Computed values

When Hf2SnSiO8 [I-4m2] is calculated with MACE-MPA-0+D3(BJ) (machine-learned potential) (remark: doubtful: the cell and its end members may not have kept one structure), the energy of mixing from HfSiO4 and HfSnO4 in the I41/amd structure is 25.33 meV/atom.